Crystal, Symmetry, Case, Functional, Result
Hf3TiCN3, Immm, -, PBEsol+DMFT, largest lasting moment of a d shell in the paramagnet 0.112 μB; largest instantaneous moment of a d shell 1.449 μB; mass enhancement of the quasiparticles 1.094
ZrTaV2Ge2, P4mm, -, PBEsol+DMFT, largest lasting moment of a d shell in the paramagnet 0.131 μB; largest instantaneous moment of a d shell 1.825 μB; mass enhancement of the quasiparticles 1.133
monoclinic FeCo₂, C2/c, -, PBEsol+DMFT, largest lasting moment of a d shell in the paramagnet 1.326 μB; largest instantaneous moment of a d shell 2.201 μB; mass enhancement of the quasiparticles 2.219
tetragonal Ni₂RhSc, P4/mmm, -, PBEsol+DMFT, largest lasting moment of a d shell in the paramagnet 0.219 μB; largest instantaneous moment of a d shell 1.163 μB; mass enhancement of the quasiparticles 1.682
rhombohedral ZnCo₂Ba₂, R-3m, -, PBEsol+DMFT, largest lasting moment of a d shell in the paramagnet 0.546 μB; largest instantaneous moment of a d shell 1.435 μB; mass enhancement of the quasiparticles 1.894
cubic PtCoGe, F-43m, -, PBEsol+DMFT, largest lasting moment of a d shell in the paramagnet 0.249 μB; largest instantaneous moment of a d shell 1.427 μB; mass enhancement of the quasiparticles 1.500
marcasite-type NiSb₂, -, -, PBEsol+DMFT, largest lasting moment of a d shell in the paramagnet 0.035 μB; largest instantaneous moment of a d shell 0.978 μB; mass enhancement of the quasiparticles 1.105
Fe2CoGe, P4/mmm, -0.5% biaxial strain in the (100) plane, PBEsol+DMFT, largest lasting moment of a d shell in the paramagnet 1.974 μB; largest instantaneous moment of a d shell 2.409 μB
SrPbCu2O2Se2, P3m1, on the lattice of SrPbCu2O2S2, PBEsol+DMFT, largest lasting moment of a d shell in the paramagnet 0.051 μB; largest instantaneous moment of a d shell 0.603 μB; mass enhancement of the quasiparticles 1.042
Ir5Ni, P4/mmm, -, PBEsol+DMFT, largest lasting moment of a d shell in the paramagnet 0.131 μB; largest instantaneous moment of a d shell 1.065 μB; mass enhancement of the quasiparticles 1.108
CoB, P-6m2, on the lattice of RuB, PBEsol+DMFT, largest lasting moment of a d shell in the paramagnet 0.329 μB; largest instantaneous moment of a d shell 1.487 μB; mass enhancement of the quasiparticles 1.601
rhombohedral PbVO₂, R-3m, "uniaxial strain ∥ [11-20]: +2%, transverse dimensions constant", PBEsol+DMFT, largest lasting moment of a d shell in the paramagnet 1.945 μB; largest instantaneous moment of a d shell 2.154 μB
cubic Co₄NiCu, F-43m, lattice fixed to that of TiNiCo₄, PBEsol+DMFT, largest lasting moment of a d shell in the paramagnet 1.029 μB; largest instantaneous moment of a d shell 1.647 μB; mass enhancement of the quasiparticles 2.962
tetragonal Rh₂BaSb₂, I4/mmm, -, PBEsol+DMFT, largest lasting moment of a d shell in the paramagnet 0.086 μB; largest instantaneous moment of a d shell 1.172 μB; mass enhancement of the quasiparticles 1.088
L10 FeNi, -, "+1.5% biaxial strain in (110), no Poisson relaxation", PBEsol+DMFT, largest lasting moment of a d shell in the paramagnet 2.321 μB; largest instantaneous moment of a d shell 2.636 μB
tetragonal Al₂SnFe₃, P4/mmm, -, PBEsol+DMFT, largest lasting moment of a d shell in the paramagnet 0.677 μB; largest instantaneous moment of a d shell 1.757 μB; mass enhancement of the quasiparticles 1.688
rutile NbO₂, P4₂/mnm, lattice fixed to that of MoO₂, PBEsol+DMFT, largest lasting moment of a d shell in the paramagnet 0.367 μB; largest instantaneous moment of a d shell 1.484 μB; mass enhancement of the quasiparticles 1.441
orthorhombic MnSe, Pmc2₁, lattice fixed to that of MnS, PBEsol+DMFT, largest lasting moment of a d shell in the paramagnet 4.682 μB; largest instantaneous moment of a d shell 4.716 μB
orthorhombic NiCoRuW, Pmmm, -, PBEsol+DMFT, largest lasting moment of a d shell in the paramagnet 0.419 μB; largest instantaneous moment of a d shell 1.505 μB; mass enhancement of the quasiparticles 1.572
cubic Fe₄VMg, F-43m, lattice fixed to that of MgTiFe₄, PBEsol+DMFT, largest lasting moment of a d shell in the paramagnet 1.301 μB; largest instantaneous moment of a d shell 2.228 μB; mass enhancement of the quasiparticles 3.027
monoclinic InAg₂Ti, P2/m, -, PBEsol+DMFT, largest lasting moment of a d shell in the paramagnet 0.459 μB; largest instantaneous moment of a d shell 1.753 μB; mass enhancement of the quasiparticles 1.353
A15 PtNb₃, -, -, PBEsol+DMFT, largest lasting moment of a d shell in the paramagnet 0.150 μB; largest instantaneous moment of a d shell 1.738 μB; mass enhancement of the quasiparticles 1.126
hexagonal Ni₆TaHf, P-6m2, -, PBEsol+DMFT, largest lasting moment of a d shell in the paramagnet 0.043 μB; largest instantaneous moment of a d shell 1.026 μB; mass enhancement of the quasiparticles 1.229
ZrNbAl4, F-43m, -, PBEsol+DMFT, largest lasting moment of a d shell in the paramagnet 0.088 μB; largest instantaneous moment of a d shell 1.746 μB; mass enhancement of the quasiparticles 1.044